At the MACE-MPA-0+D3(BJ) (machine-learned potential) level, LuYTa2O8 in P2, no. 3 shows a Voigt–Reuss–Hill shear modulus of 62.75 GPa, a Hill Young's modulus E_H of 163.1 GPa, a Poisson's ratio (Hill) of 0.299, a polycrystalline longitudinal sound velocity of 5.045 km s⁻¹, a S-wave velocity of the polycrystalline material of 2.700 km s⁻¹ and an elastic Debye temperature θ_D of 390.9 K.
At the PET-MAD-S 1.6 (machine-learned potential) level, KCdCl2Br in P4/mmm, no. 123 shows a Voigt–Reuss–Hill shear modulus of 14.31 GPa, a Hill Young's modulus E_H of 37.47 GPa, a C11 of 62.94 GPa, a C12 of 19.90 GPa, a C13 of 17.70 GPa and a C33 of 58.69 GPa.
According to DFT-PBEsol, Te3SeO8 in C2, no. 5 has a Voigt–Reuss–Hill shear modulus of 22.85 GPa, a Hill Young's modulus E_H of 57.12 GPa, a maximum zone-centre phonon frequency ω_max of the modelled cell of 768.3 cm-1, a Poisson's ratio (Hill) of 0.250, a polycrystalline longitudinal sound velocity of 3.478 km s⁻¹ and a S-wave velocity of the polycrystalline material of 2.008 km s⁻¹.
At the PET-OMat-S (machine-learned potential) level, RuAl5 in P2/m, no. 10 shows a Voigt–Reuss–Hill shear modulus of 57.43 GPa, a Hill Young's modulus E_H of 147.1 GPa, a Poisson's ratio (Hill) of 0.281, a polycrystalline longitudinal sound velocity of 6.636 km s⁻¹, a S-wave velocity of the polycrystalline material of 3.664 km s⁻¹ and an elastic Debye temperature θ_D of 490.0 K.
At the PET-MAD-S 1.6 (machine-learned potential) level, Cs2CaMgP2 in P-4m2, no. 115 shows a Voigt–Reuss–Hill shear modulus of 16.75 GPa, a Hill Young's modulus E_H of 40.77 GPa, a C11 of 55.03 GPa, a C12 of 11.69 GPa, a C13 of 14.50 GPa and a C33 of 31.12 GPa.
At the SevenNet-0+D3(BJ) (machine-learned potential) level, LuHfSbO6 in P312, no. 149 shows a Voigt–Reuss–Hill shear modulus of 71.09 GPa, a Hill Young's modulus E_H of 184.1 GPa, a C11 of 289.2 GPa, a C12 of 140.3 GPa, a C13 of 103.8 GPa and a C33 of 158.4 GPa.
According to PET-MAD-S 1.6 (machine-learned potential), Sr2Mg4Pt2SnPb in Amm2, no. 38 has a Voigt–Reuss–Hill shear modulus of 20.48 GPa, a Hill Young's modulus E_H of 54.42 GPa, a maximum zone-centre phonon frequency ω_max of the modelled cell of 273.8 cm-1, an energy relative to the composition-weighted average of SrMg2PtSn and SrMg2PtPb in their I4mm forms of 0.451 meV per atom, a Poisson's ratio (Hill) of 0.328 and a polycrystalline longitudinal sound velocity of 3.491 km s⁻¹.
According to SevenNet-0 (machine-learned potential), Ir2RhCu in I-4m2, no. 119 has a Voigt–Reuss–Hill shear modulus of 55.88 GPa, a Hill Young's modulus E_H of 157.0 GPa, a C11 of 326.9 GPa, a C12 of 246.0 GPa, a C13 of 255.7 GPa and a C33 of 308.7 GPa.
At the DFT-PBEsol level, Ga2GeS in I-42d, no. 122 shows a Voigt–Reuss–Hill shear modulus of 34.63 GPa, a Hill Young's modulus E_H of 87.58 GPa, a C11 of 91.14 GPa, a C12 of 50.05 GPa and a C13 of 45.02 GPa.
At the PET-OMat-S (machine-learned potential) level, CuIrSiS4 in Imma, no. 74 shows a Voigt–Reuss–Hill shear modulus of 57.64 GPa, a Hill Young's modulus E_H of 145.6 GPa, a Poisson's ratio (Hill) of 0.262, a polycrystalline longitudinal sound velocity of 5.577 km s⁻¹, a S-wave velocity of the polycrystalline material of 3.165 km s⁻¹ and an elastic Debye temperature θ_D of 407.6 K.
At the DFT-PBEsol level, MgCd2Se3 in P-3m1 shows a Voigt–Reuss–Hill shear modulus of 35.17 GPa, a Hill Young's modulus E_H of 90.18 GPa, a C11 of 115.2 GPa, a C12 of 43.74 GPa, a C13 of 47.89 GPa and a C33 of 111.2 GPa.
At the MACE-MPA-0 (machine-learned potential) level, gallium antimonate in F-43m, no. 216 shows a Voigt–Reuss–Hill shear modulus of 16.36 GPa, a Hill Young's modulus E_H of 45.65 GPa, a C11 of 82.51 GPa, a C12 of 67.24 GPa, a C44 of 27.08 GPa and a Poisson's ratio (Hill) of 0.395.